DFT results

| crystal | space group | case | method | remark | result |
|---|---|---|---|---|---|
| tetragonal AlNbO4 | I-4m2, tetragonal | - | PBEsol | - | harmonic average of the effective mass of holes over crystal directions 2.560 m_0; modulus of rigidity (Hill average) 67.16 GPa; VRH Young's modulus 179.7 GPa; second-order elastic constant C11 363.8 GPa; second-order elastic constant C12 119.8 GPa |
| monoclinic O2Si | C2/c, monoclinic | biaxially strained by -1.5% in the (001) plane | PBE | doubtful | harmonic average of the effective mass of holes over crystal directions 2.692 m_0 |